According to HSE06 (relaxed in HSE06), a molecule of O$_2$ occupying an interstice of an amorphous InGaZnO$_4$ network quenched at 3 kelvin per picosecond (at a site beside a void where it rests at charge 0 as a triplet O2 molecule, with O bonded to Zn at 2.25 Å, and O bonded to In at 2.52 Å) (remark: a learned potential made the glass; not checked against measurements, and a related check on crystals missed; one site in one model) has an effective correlation energy U_eff of 0.50 eV. At the r2SCAN level, an O$_2$ molecule at an interstitial site in amorphous InGaZnO with an In:Ga:Zn ratio of 1:1:4 (at a site beside a void where it rests at charge 0 as a triplet O2 molecule, with O bonded to no metal, and O bonded to no metal) (remark: a learned potential made the glass; not checked against measurements, and a related check on crystals missed; one site in one model; in a larger cell the conduction band may take its electrons) shows an effective correlation energy U_eff of 0.47 eV. According to HSE06 (relaxed in HSE06), interstitial O in amorphous In-Ga oxide (In:Ga = 1:1) (at a site where it rests at charge 0 as a peroxide ion, with O bonded to In at 2.17 Å, In at 2.19 Å, and O bonded to Ga at 1.96 Å, Ga at 2.20 Å, In at 2.29 Å) (remark: a learned potential made the glass; not checked against measurements, and a related check on crystals missed; one site in one model) has an effective correlation energy U_eff of -1.07 eV. At the TASK level, O interstitial near the amorphous SiO$_2$/amorphous InGaZnO$_4$ interface (1.6 Å into the amorphous SiO2 from interface 2, bonded to 2 O at charge +2, bonded to 2 Si at charge -2) (remark: one site in one model; the defect moves or rebonds away from this site; not converged with the cell's size; the same calculation in HSE06 missed its lab check) shows a U_eff = E(q+1) + E(q−1) − 2E(q) at q = -1 of -0.03 eV. According to DD-PBE0, N occupying the oxygen site in amorphous 1:3:2 In-Ga-Zn oxide (at an O site originally bonded to Ga at 1.85 Å, In at 2.09 Å, In at 2.09 Å) (remark: a learned potential made the glass; not checked against measurements, and a related check on crystals missed; a single hole may be bound too weakly; one site in one model) has an effective correlation energy U_eff of -0.06 eV. According to DD-PBE0, self-trapped holes (a peroxide at charge +2) in amorphous In-Ga-Zn oxide (In:Ga:Zn = 2:3:1) (on atoms within a few Å of an O site at the top of the valence band, originally bonded to Zn at 1.90 Å, Zn at 1.92 Å, In at 2.07 Å) (remark: a learned potential made the glass; not checked against measurements, and a related check on crystals missed; a single hole may be bound too weakly; one site in one model) has an effective correlation energy U_eff of -0.64 eV. According to HISS, interstitial O in amorphous In-Ga-Zn-O with an In:Ga:Zn atomic ratio of 10:1:1 (at a site where it rests at charge 0 as a peroxide ion, with O bonded to In at 2.13 Å, In at 2.20 Å, and O bonded to In at 2.14 Å, In at 2.29 Å, In at 2.47 Å) (remark: a learned potential made the glass; not checked against measurements, and a related check on crystals missed; a single hole may be bound too weakly; one site in one model) has an effective correlation energy U_eff of -0.40 eV. According to TASK, interstitial H near the interface of amorphous HfO2 on monolayer WSe2 (0.3 Å into the monolayer WSe2 from interface 1, bonded to 1 O at charge +1, bonded to 1 Hf at charge -1) (remark: one site in one model; its depth differs with its charge; the same calculation in HSE06 missed its lab check) has a U_eff = E(q+1) + E(q−1) − 2E(q) at q = 0 of -3.08 eV.